Crystal & Space group & Case & Functional & Remark & Result \\
\hline
In-Ga-O in the amorphous phase (In:Ga at. ratio 3:1) & - & O vacancy (charge +1; the missing O was bonded to 4 In; nearest metals In at 2.2 Å, In at 2.3 Å, In at 2.3 Å, In at 2.4 Å and In at 3.6 Å) & HSE06 & not checked against measurements; a learned potential made the glass; it may ionize in a larger cell & excess energy over the mean of the next higher and next lower charge states (positive means never the ground state) 0.45 eV \\
sublimation In2(dmae)2(Me)4(s) → In2(dmae)2(Me)4(g) & - & molecular crystal, space group Pccn, 4 formula units per primitive cell & r2SCAN-D4//rev-vdW-DF2 & the same calculation in rev-vdW-DF2 missed its lab check on differences between like compounds & electronic energy change on sublimation (no vibrational terms) 112.2 kJ mol⁻¹; ΔH$_{sub}$(298 K) estimated as ΔE$_{static}$ − 2RT 107.3 kJ mol⁻¹; DFT-D4 dispersion term in the electronic sublimation energy 71.9 kJ mol⁻¹ \\
amorphous Si$_3$N$_4$ film surface with NH$_2$ and NH site densities of 4.3 and 4.3 nm⁻², respectively & - & reaction Hacac → acac* + H* (by O-H scission, opening one of the surface's Si-N bonds; Hacac = acetylacetone (enol)), 1.16 nm² supercell & rev-vdW-DF2//r2SCAN+rVV10 & r2SCAN+rVV10 missed its lab check on barriers; its edge-sharing tetrahedra may be unusually reactive; one patch of a glass that a learned potential made; the slab has a lower form & activation barrier from the adsorbed state 0.40 eV; transition-state energy relative to the separated reactants -0.27 eV \\
[WF$_7$]⁻ dissolved in water & - & capped octahedral, singlet & ωB97M-V/SMD//B3LYP-D4 with no outer waters & - & lowest Wiberg index of any tungsten–fluorine bond 0.67; highest Wiberg bond index (WBI) between W and F 0.72 \\
zinc-blende InAs & F-43m & Sc on In's site, neutral & PBEsol & the host's gap nearly or wholly closes in this functional & spring constant along the Sc–As axis for each of the 4 nearest As atoms 5.3 eV/Å² \\
a-Al$_2$O$_3$ with a surface OH coverage of 7.2 per nm² & - & inhibitor layer of (dimethylamino)dimethyl(3,3,3-trifluoropropyl)silane (bound by SiMe2(C2H4CF3)(NMe2) + H* → SiC5H10F3* + C2H7N), 1.11 nm² supercell & rev-vdW-DF2//r2SCAN+rVV10 & r2SCAN+rVV10 missed its lab check on layers' densities and losses; one patch of a glass that a learned potential made; the slab has a lower form & differential adsorption reaction energy per molecule, 0 → 0.9 molecules/nm² (negative = exothermic) -1.10 eV; differential adsorption reaction energy per molecule, 0.9 → 1.8 molecules/nm² (negative = exothermic) -1.25 eV; differential adsorption reaction energy per molecule, 1.8 → 2.7 molecules/nm² (negative = exothermic) -0.65 eV \\
individual Cu adatom at the Ru(0001) B-step with triangular microfacets & - & - & RPBE & the same calculation in r2SCAN+rVV10 missed its lab check on metal adatoms & adsorption energy at the base of the step, with respect to an isolated atom (negative means binding) -3.166 eV \\
Ni in place of one Si atom in the top plane of the Si-terminated CoSi2(111) surface & - & Ni relaxes off the site & rev-vdW-DF2 & this method missed its lab check on pure metals; the thin clean slab is slightly more stable with its upper planes slid & substitutional incorporation energy of Ni from its ferromagnetic elemental solid, with the displaced Si placed in solid Si 0.50 eV; seg. energy (ref. like site at depth 6.1 Å, negative favors this site) -0.15 eV \\
fluorosilicate glass (SiOF) with 7% F (modelled as Si36F8O68) & - & reaction Si-O + NH3 → Si-NH2 + H-O of one molecule with one Si-O bond, at one 1.63 Å bond picked for a low transition state and for a low product, with the attacked Si bonded to 4 O, and the leaving O to 2 Si at an angle of 123° to the bond & r2SCAN+rVV10 & barely checked against measurements; the glass is a bond-switching model; probably about 0.2 eV too low, to judge by coupled cluster on molecules & transition-state energy relative to the gas-phase molecule and pristine glass 0.39 eV \\
cubic diamond (C) & - & W$_\text{i}$ center, electrically neutral & PBEsol & from a small supercell, whose images affect the defect strongly & distance between W and its nearest C neighbour 1.76 Å; spring constant for stretching between tungsten and the closest carbon atom 47.7 eV/Å²; 2nd to 4th shortest W–C interatomic distance 1.85 Å; k$_{stretch}$(W–C) for the 2nd–4th closest C atoms to W 38.7 eV/Å²; 5th shortest W–C interatomic distance 1.99 Å; W–C stretching force constant for the 5th nearest C atom 21.2 eV/Å² \\
2H-WSe$_2$ & - & Mn$_\text{W}$ center & r2SCAN+rVV10 & this charge state isn't settled & net atomic charge of Mn from Bader analysis, defect charge state +1 0.78 e \\
α-quartz SiO2 & P3221 & Bi on Si's site, net spin 0 μB at charge +1 and 1 μB at charge 0 & r2SCAN & such energies were too low in their lab check & vertical transition energy for radiative electron capture, initial charge state +1 4.25 eV; vertical defect-to-conduction-band transition energy, initial charge 0 6.51 eV; vertical luminescence energy for valence-band hole capture, initial defect charge 0 0.10 eV; vertical valence-band-to-defect transition energy, initial charge +1 2.36 eV \\
Si(110) at 1 ML H coverage (one H on every top-layer Si) & - & SiH3Cl adsorbed, 1.25 nm² supercell & r2SCAN+rVV10 & - & closest approach of the molecule's Si to any surface H atom 2.99 Å \\
H-terminated Si$_{0.5}$Ge$_{0.5}$(100)-(2×1) with one H per dimer atom & - & etch step (*Ge)(*GeH)(*Si)SiF + HF(g) → (*GeH)(*Si)SiF2 + *GeH (HF breaking the Si-Ge back bond), initial d(Si–F) = 1.61 Å, d(Si–Si) = 2.36 Å, d(Si–Ge) = 2.39 and 2.46 Å at the reacting Si, 2.39 Å bond cleaved, 1.22 nm² supercell & rev-vdW-DF2//r2SCAN+rVV10 & not checked against measurements; one random arrangement of the alloy & E$_{ads}$ of the reactant (negative if bound) -0.35 eV; product energy relative to the separated reactants -0.54 eV \\
reaction PH$_2$Br⁺(g) → PHBr⁺(g) + H(g) & - & - & ωB97M-V//ωB97X-D3(BJ) & not checked against measurements & D(0 K) 2.57 eV \\
the gas-phase dissociative electron attachment e⁻ + RuO2(OH) → RuO2 + OH⁻ & - & - & CCSD(T)//ωB97X-D3(BJ) & not checked against measurements; some of this molecule's thresholds have a large triples correction & 0 K thermochemical threshold energy 1.52 eV \\
a proton bound to O at the 180° domain wall on (010) in polar orthorhombic (Pca21) ZrO2 & - & with the tetragonal pattern reversed and the polar layers in register, which is locally Pbca, charge +1, defect at (0.25, 0.75, 0.25) of the non-polar parent's cell, 3-fold O site, one defect per 54 Å² of wall, wall moving with oxygen crossing the cation plane & HSE06 on r2SCAN+rVV10 geometries & not checked against measurements; uncorrected for its images' field, which can attract the wall & ΔE‡ of the domain-wall step through the defect, easier direction 0.753 eV; energy barrier for the domain wall to step through the defect in the harder direction 0.808 eV; maximum cumulative energy rise as the domain wall passes the defect, easier direction 0.848 eV; overall energy barrier for the domain wall to pass the defect, harder direction 0.870 eV \\
an extra K atom in amorphous TiSi2O6 & - & charge +1, mean over cells & r2SCAN & a learned potential made the glass & Bader charge on the potassium (K) atom at the migration transition state 0.88 e; total spin magnetic moment at the top of the migration barrier 0 μ_B; first-neighbor distance of K at the saddle point for migration 2.42 Å; distortion energy of the amorphous matrix at the saddle point for migration 0.71 eV \\
gas-phase ligand exchange Ti(N(CH3)2)4 + SiH2Cl2 → Ti(N(CH3)2)3Cl + SiH2ClN(CH3)2 & - & - & PW6B95-D3(BJ)//ωB97X-D3(BJ) & not checked against measurements & molar reaction enthalpy Δ$_r$H at T = 298 K -88.6 kJ mol⁻¹ \\
a-InGaZnO$_4$ (low density, 5.53 g/cc) & - & H atom (neighbours In at 1.82 Å (which has 4 O), In at 1.95 Å (5 O); nearest O at 2.85 and 2.93 Å) at an O vacancy holding one H (charge +1; as H on metal; the missing O was bonded to 2 In and 1 Ga; nearest metals In at 2.1 Å, In at 2.2 Å, Ga at 2.9 Å, Zn at 3.8 Å and Zn at 4.1 Å) & LAK on r2SCAN geometries & such values missed their lab check, which had only other elements; a learned potential made the glass & nuclear quadrupole coupling constant C_Q of ²H 0.070 MHz; electric field gradient asymmetry parameter 0.17 \\
elementary step *SiIOC(CH$_3$)(CHC(CH$_3$)(O)) → *acac + *SiI over Si-terminated RhSi(011) (MnP-type cell with b < a < c) & - & acac: acetylacetonate & RPBE//rev-vdW-DF2 & not checked against measurements & ΔE of reaction with adsorbates at infinite separation 0.78 eV \\
adsorbate-free Ge(100) with tilted dimers in a p(2×2) arrangement & - & band of the Ge-Cl stretch of Cl bonded to Ge (one mode per cell) at the reacting site after the step HfCl4 → HfCl3* + Cl*, cell area 1.3 nm² & PBEsol & the product may have lower forms & average length of the stretching bonds 2.205 Å \\
MgRh$_6$As$_4$ & P$\bar{6}$m2 & at the r2SCAN equilibrium geometry & HSE06 + Boltzmann transport with a constant mean free path & the same calculation in r2SCAN missed its lab check & apparent carrier concentration from the magnitude of the mean Hall coefficient at 295 K 1.59 ×10²² cm⁻³; ratio of Hall mobility to mean free path (in nm) at 295 K 1.61 cm2/V·s \\
antipolar Pbca HfO$_2$ (001) slab in vacuum (2 cation layers) & - & bare slab, Miller indices for a 10.0 × 5.2 × 5.0 Å cell & LDA on r2SCAN+rVV10 geometries & not checked against measurements & energy of the parent bulk crystal relative to the bulk monoclinic (P21/c) phase 28.9 meV per cation \\
Pt & Fm$\bar{3}$m & freestanding 0.58-nm-diameter nanowire oriented along the [111] direction, 12 atoms/cell & PBEsol & - & fraction of bulk bonds broken in the ideal cut (bond cutoff 3.32 Å) 46 %; ratio of undercoordinated to total atoms N$_{uc}$/N$_{tot}$ for the ideal bulk truncation 100 % \\
polar Pca2₁ phase of HfO$_2$ with 6.25 cat.% In and 6.25 cat.% Nb & - & zero stress, single Hf$_{28}$In$_2$Nb$_2$O$_{64}$ SQS, homogeneous polarization switching via the tetragonal phase & PBEsol & not checked against measurements; the tetragonal structure is distorted & polarization switching barrier 71.6 meV per formula unit; energy of the switched state referenced to the as-built state, dopants staying on the same sites -1.0 meV per formula unit; half the switched polarization along c 54.3 μC/cm2 \\
CH$_4$* → CH$_3$* + H* on C49 TiSi$_2$(021) (Si-terminated, a < c < b setting) & - & - & optB88-vdW//rev-vdW-DF2 & the same calculation in rev-vdW-DF2 missed its lab check; the barrier may be too low, as DFT didn't follow the whole path & activation barrier relative to the adsorbed reactant 1.49 eV; apparent activation energy relative to the gas-phase reactant 1.33 eV \\
SiI$_2$N(C(CH$_3$)(NCH$_3$))(CH$_3$)* → SiIN(C(CH$_3$)(NCH$_3$))(CH$_3$)* + I* on the Ru/Si-terminated (110) surface of CsCl-type RuSi & - & - & RPBE//rev-vdW-DF2 & the saddle has no imaginary mode on a rigid slab & activation barrier relative to the adsorbed reactant 0.38 eV \\
encounter complex of Co(CO)$_3$ and N$_2$H$_4$ en route to the oxidative-addition product Co(NH$_2$)$_2$(CO)$_3$ in the gas phase & - & multiplicity = 2 & PBE0-D3(BJ)//ωB97X-D3(BJ) & not checked against measurements & relative enthalpy at 298 K (vs. separated reactants) -74.0 kJ mol⁻¹ \\
Mo(110) with half a monolayer of O adsorbed at three-fold hollows in a (2×1) pattern & - & surface Mo atom (bonded to H, O and 10 Mo, and to O of the adsorbate; 1.1 Å below the adsorbate-free surface's top heavy atom) beside reacted CF3COOH (split into C2F3O2 (on Mo) and H (on Mo)), coverage 0.89 × 10¹⁴ cm⁻² & r2SCAN on r2SCAN+rVV10 geometries & other products may be lower & ground-state partial charge on Mo from Bader analysis 0.68 e; net Bader charge of the core-ionized molybdenum atom, core-hole charge included 0.22 e \\
reaction Ir(CH$_2$CHCHCH$_2$)* + O* → Ir* + CH$_2$CHCHCH$_2$O* on Ir(211) & - & - & harmonic transition-state theory on rev-vdW-DF2 & this method missed its lab check on barriers; the saddle is only one stage's, and another may be higher; a much lower path may exist; DFT didn't follow the whole path & log10 of the forward rate constant in s⁻¹ at 200 °C, per site at unit coverages -17.5; log10 of the forward rate constant in s⁻¹ at 300 °C, per site at unit coverages -12.3; log10 of the forward rate constant in s⁻¹ at 400 °C, per site at unit coverages -8.6; log10 of the reverse rate constant in s⁻¹ at 300 °C, per site at unit coverages -4.8 \\
monoclinic ZrO2(010) between TiN(001) electrodes with 5.5 more O per nm² & - & La on Zr's site (2.8 Å into the monoclinic ZrO2(010) from the electrode's outer plane; nearest its centre are La at 0.0 Å, O at 2.2 Å and O at 2.3 Å) in a stack & PBEsol on r2SCAN geometries & atoms' shifts narrowly missed their lab check; one small model of the interface; includes a wider rearrangement of the stack & change in Zr 3d binding energy on introducing the defect (initial-state model, 2-atom average for the higher-valued of 2 kinds of site 3.5 Å from the defect centre) -0.19 eV; defect-induced initial-state O 1s CLS of a single atom at 3.5 Å from the centre of the defect -0.09 eV; defect-induced initial-state Ti 2p CLS of a single atom at 3.5 Å from the centre of the defect -0.07 eV \\